## gas-phase reaction EtCpRh(CO)2 + CH3SH → Rh(CH3S)(CO)2 + EtCpH, EtCpH: 1-ethylcyclopentadiene
transition-state theory with Eckart tunneling on PBE0-D3(BJ)//ωB97X-D3(BJ) results
remark: the same calculation in ωB97M-V missed its lab check on rates; part of the path wasn't followed, so the barrier may be higher
log10(k∞/cm³ molecule⁻¹ s⁻¹) at 100 °C: -23.2
log10(k∞/cm³ molecule⁻¹ s⁻¹) at 200 °C: -20.9
log10(k∞/cm³ molecule⁻¹ s⁻¹) at 300 °C: -19.8
log10(k∞/cm³ molecule⁻¹ s⁻¹) at 400 °C: -19.0

## gas-phase ligand exchange NiCp(NO) + AlH3 → NiH(NO) + AlH2Cp
transition-state theory with Eckart tunneling on ωB97M-V//ωB97X-D3(BJ) results
remark: not checked against measurements; in ωB97M-V at 300 °C it's limited by the products' separation, so only an upper bound; spin-contaminated; overstated, as the saddle lies below the reactants
log10(k∞/cm³ molecule⁻¹ s⁻¹) at 100 °C: -23.2
log10(k∞/cm³ molecule⁻¹ s⁻¹) at 200 °C: -19.6
log10(k∞/cm³ molecule⁻¹ s⁻¹) at 300 °C: -17.3
log10(k∞/cm³ molecule⁻¹ s⁻¹) at 400 °C: -15.6

## the gas-phase protolysis Ir(cod)Cp + CH3OH → Ir(CH3O)(cod) + CpH, cod: 1,5-cyclooctadiene
transition-state theory with Eckart tunneling on r2SCAN-D4//ωB97X-D3(BJ) results
remark: the same calculation in ωB97M-V missed its lab check on rates
log10(k∞/cm³ molecule⁻¹ s⁻¹) at 100 °C: -31.6
log10(k∞/cm³ molecule⁻¹ s⁻¹) at 200 °C: -26.7
log10(k∞/cm³ molecule⁻¹ s⁻¹) at 300 °C: -23.5
log10(k∞/cm³ molecule⁻¹ s⁻¹) at 400 °C: -21.4

## reaction of SiBr4 with HN(CH3)2 to form SiBr3N(CH3)2 and HBr in the gas phase
transition-state theory with Eckart tunneling on ωB97M-V//ωB97X-D3(BJ) results
remark: this method missed its lab check on rates
log10(k∞/cm³ molecule⁻¹ s⁻¹) at 100 °C: -17.1
log10(k∞/cm³ molecule⁻¹ s⁻¹) at 200 °C: -16.6
log10(k∞/cm³ molecule⁻¹ s⁻¹) at 300 °C: -16.3
log10(k∞/cm³ molecule⁻¹ s⁻¹) at 400 °C: -16.1

## vapor-phase conversion of IrCl(CO)2 into IrH(CH3)Cl(CO)2 via CH4 oxidative addition
transition-state theory with Eckart tunneling on PBE0-D3(BJ)//ωB97X-D3(BJ) results
remark: the same calculation in ωB97M-V missed its lab check on rates; may be far slower at low pressure
log10(k∞/cm³ molecule⁻¹ s⁻¹) at 100 °C: -18.0
log10(k∞/cm³ molecule⁻¹ s⁻¹) at 200 °C: -16.9
log10(k∞/cm³ molecule⁻¹ s⁻¹) at 300 °C: -16.1
log10(k∞/cm³ molecule⁻¹ s⁻¹) at 400 °C: -15.5

## gas-phase protolysis WH2Cp2 + HN(CH3)2 → WH(N(CH3)2)Cp2 + H2
transition-state theory with Eckart tunneling on r2SCAN-D4//ωB97X-D3(BJ) results
remark: the same calculation in ωB97M-V missed its lab check on rates
log10(k∞/cm³ molecule⁻¹ s⁻¹) at 100 °C: -50.7
log10(k∞/cm³ molecule⁻¹ s⁻¹) at 200 °C: -43.1
log10(k∞/cm³ molecule⁻¹ s⁻¹) at 300 °C: -38.2
log10(k∞/cm³ molecule⁻¹ s⁻¹) at 400 °C: -34.6

## reaction of Al(C2H5)2I with HI to form Al(C2H5)I2 and C2H6 in the gas phase
transition-state theory with Eckart tunneling on PBE0-D3(BJ)//ωB97X-D3(BJ) results
remark: the same calculation in ωB97M-V missed its lab check on rates
log10(k∞/cm³ molecule⁻¹ s⁻¹) at 100 °C: -12.7
log10(k∞/cm³ molecule⁻¹ s⁻¹) at 200 °C: -12.9
log10(k∞/cm³ molecule⁻¹ s⁻¹) at 300 °C: -12.9
log10(k∞/cm³ molecule⁻¹ s⁻¹) at 400 °C: -13.0

## reaction of WH3Cl3 with H2 to form WH4Cl2 and HCl in the gas phase
transition-state theory with Eckart tunneling on CCSD(T)//ωB97X-D3(BJ) results
remark: the same calculation in ωB97M-V missed its lab check on rates; a lower saddle may exist; its basis overbinds saddles with such heavy atoms, so the barrier is probably too low
log10(k∞/cm³ molecule⁻¹ s⁻¹) at 100 °C: -29.5
log10(k∞/cm³ molecule⁻¹ s⁻¹) at 200 °C: -25.7
log10(k∞/cm³ molecule⁻¹ s⁻¹) at 300 °C: -23.2
log10(k∞/cm³ molecule⁻¹ s⁻¹) at 400 °C: -21.5

## reaction of MoF6 with CH3SH to form Mo(CH3S)F5 and HF in the gas phase
transition-state theory with Eckart tunneling on ωB97M-V//ωB97X-D3(BJ) results
remark: this method missed its lab check on rates
log10(k∞/cm³ molecule⁻¹ s⁻¹) at 100 °C: -23.7
log10(k∞/cm³ molecule⁻¹ s⁻¹) at 200 °C: -21.7
log10(k∞/cm³ molecule⁻¹ s⁻¹) at 300 °C: -20.4
log10(k∞/cm³ molecule⁻¹ s⁻¹) at 400 °C: -19.4

## gas-phase abstraction Cu(P(CH3)3)(acac) + CH3 → Cu(P(CH2)(CH3)2)(acac) + CH4, acac: acetylacetonate
transition-state theory with Eckart tunneling on PW6B95-D3(BJ)//ωB97X-D3(BJ) results
remark: not checked against measurements
log10(k∞/cm³ molecule⁻¹ s⁻¹) at 100 °C: -17.9
log10(k∞/cm³ molecule⁻¹ s⁻¹) at 200 °C: -17.1
log10(k∞/cm³ molecule⁻¹ s⁻¹) at 300 °C: -16.6
log10(k∞/cm³ molecule⁻¹ s⁻¹) at 400 °C: -16.1

## the gas-phase protolysis Mo((CH3)3CN)2(N(CH3)2)2 + H2O2 → Mo((CH3)3CN)2(N(CH3)2)(OOH) + HN(CH3)2
transition-state theory with Eckart tunneling on PBE0-D3(BJ)//ωB97X-D3(BJ) results
remark: the same calculation in ωB97M-V missed its lab check on rates; overstated, as the saddle lies below the reactants
log10(k∞/cm³ molecule⁻¹ s⁻¹) at 100 °C: -15.6
log10(k∞/cm³ molecule⁻¹ s⁻¹) at 200 °C: -15.7
log10(k∞/cm³ molecule⁻¹ s⁻¹) at 300 °C: -15.7
log10(k∞/cm³ molecule⁻¹ s⁻¹) at 400 °C: -15.7

## reaction of BBr(OH)2 with H2O to form B(OH)3 and HBr in the gas phase
transition-state theory with Eckart tunneling on PW6B95-D3(BJ)//ωB97X-D3(BJ) results
remark: the same calculation in ωB97M-V missed its lab check on rates
log10(k∞/cm³ molecule⁻¹ s⁻¹) at 100 °C: -18.2
log10(k∞/cm³ molecule⁻¹ s⁻¹) at 200 °C: -17.1
log10(k∞/cm³ molecule⁻¹ s⁻¹) at 300 °C: -16.4
log10(k∞/cm³ molecule⁻¹ s⁻¹) at 400 °C: -15.9

## silylation channel of the gas-phase Mo(CH2CHCH2)4 + Si2H6 reaction leading to Mo(CH2CHCH2)3(SiH3) + SiH3CH2CHCH2
transition-state theory with Eckart tunneling on PBE0-D3(BJ)//ωB97X-D3(BJ) results
remark: not checked against measurements; part of the path wasn't followed, so the barrier may be higher
log10(k∞/cm³ molecule⁻¹ s⁻¹) at 100 °C: -40.1
log10(k∞/cm³ molecule⁻¹ s⁻¹) at 200 °C: -34.8
log10(k∞/cm³ molecule⁻¹ s⁻¹) at 300 °C: -31.3
log10(k∞/cm³ molecule⁻¹ s⁻¹) at 400 °C: -28.8

## gas-phase protolysis SiH(CH3)3 + CH3C(O)OH → SiH(CH3)2(OC(CH3)(O)) + CH4
transition-state theory with Eckart tunneling on PW6B95-D3(BJ)//ωB97X-D3(BJ) results
remark: the same calculation in ωB97M-V missed its lab check on rates
log10(k∞/cm³ molecule⁻¹ s⁻¹) at 100 °C: -36.3
log10(k∞/cm³ molecule⁻¹ s⁻¹) at 200 °C: -31.9
log10(k∞/cm³ molecule⁻¹ s⁻¹) at 300 °C: -29.0
log10(k∞/cm³ molecule⁻¹ s⁻¹) at 400 °C: -26.9

## gas-phase ligand exchange Ru(acac)2(CO)2 + SiH2I2 → Ru(acac)I(CO)2 + SiH2IOC(CH3)(CHC(CH3)(O)), acac: acetylacetonate
transition-state theory with Eckart tunneling on ωB97M-V//ωB97X-D3(BJ) (ωB97X-V for some structures) results
remark: not checked against measurements
log10(k∞/cm³ molecule⁻¹ s⁻¹) at 100 °C: -24.6
log10(k∞/cm³ molecule⁻¹ s⁻¹) at 200 °C: -22.8
log10(k∞/cm³ molecule⁻¹ s⁻¹) at 300 °C: -21.6
log10(k∞/cm³ molecule⁻¹ s⁻¹) at 400 °C: -20.8

## reaction of TiFI3 with HI to form TiI4 and HF in the gas phase
transition-state theory with Eckart tunneling on r2SCAN-D4//ωB97X-D3(BJ) results
remark: the same calculation in ωB97M-V missed its lab check on rates
log10(k∞/cm³ molecule⁻¹ s⁻¹) at 100 °C: -22.4
log10(k∞/cm³ molecule⁻¹ s⁻¹) at 200 °C: -20.6
log10(k∞/cm³ molecule⁻¹ s⁻¹) at 300 °C: -19.4
log10(k∞/cm³ molecule⁻¹ s⁻¹) at 400 °C: -18.5